Calculated properties

Calculations on an O atom (bonded to 1 In and 2 Ga; 3.86 Å from the defect) at an O vacancy with one H 2.8 Å away (charge -1; as H on metal; the missing O was bonded to 2 Ga and 2 Zn; the metals nearest to the vacant site are Ga at 1.5 Å, Ga at 1.6 Å, Zn at 2.5 Å, Zn at 2.8 Å and Ga at 3.6 Å) in low-density a-InGaZnO4 (ρ = 5.24 g/cm³) with r2SCAN meta-GGA (remark: not checked against measurements; a learned potential made the glass; metals trap two of the electrons, and in HSE06 such forms are almost never as stable as charge +1; without the cell's charged background, about 0.2 eV higher per unit of positive charge; with the core hole its sign may differ) yield an initial-state O 1s core-level binding energy shift relative to the O average in the defect-free film of -0.02 eV and an O 1s binding energy shift without final-state effects, relative to the same atom in the absence of the defect of -0.20 eV.
With TASK, we obtain for V_O + H near the interface of a-HfO2 on a-Al2O3 (at a depth of 0.1 Å in amorphous Al2O3 from interface 1) (remark: one site in one model; a metastable level in HSE06; the glass itself may hold the carrier; the passivant doesn't stay bonded at the defect; the defect moves or rebonds away from this site; a nearby site is lower; a lower state of another sort isn't counted; includes a wider rearrangement of the stack; its depth differs with its charge; the same calculation in HSE06 missed its lab check) a (+3/+2) charge transition level above the a-HfO2 VBM of 5.17 eV.
Calculations on S-substituted anatase TiO2(001) (1.6 O per nm² replaced by S, starting from the bare surface) (1.28 nm^2 surface supercell) with r²SCAN+rVV10 (remark: the starting surface has a lower form) yield a vacuum-level shift ΔE_vac from the unmodified surface, with the slab-interior potential as reference of 0.68 eV.
Calculations on acid hydrolysis of the Si–N bond in the silicon nitride cluster model Si(NH2)3-NH2 by H3O⁺ in aqueous solution (4 additional explicit water molecules, 1 M etchant, associative mechanism) with ωB97M-V/C-PCM//B3LYP-D4 (remark: this method missed its lab check; the change with temperature is unreliable; ωB97M-V's Si-N barriers are far below those from measured etch rates) yield a base-10 logarithm of the per-bond Eyring rate in s⁻¹ at 80 °C and an etchant concentration of 1 mol L⁻¹ of 7.7 and a base-10 logarithm of the per-bond Eyring rate in s⁻¹ at 160 °C and an etchant concentration of 1 mol L⁻¹ of 9.0.